- pre-reaction complex of the gas-phase protolysis MoO(NH2)2Cl2 + NH3 → MoO(NH2)3Cl + HCl, singlet: ωB97X-D3(BJ) molybdenum–chlorine distance for the bond that the reaction cleaves 2.48 angstrom, Mayer bond order (MBO) of the Mo–Cl bond cleaved during the reaction 0.87, hydrogen–nitrogen distance for the bond that the reaction cleaves 1.02 angstrom, Mayer bond order (MBO) of the H–N bond cleaved during the reaction 0.95, Mo-N internuclear distance for the bond formed in going from reactants to products 2.29 angstrom, Mo-N MBO (bond formed on reaction) 0.47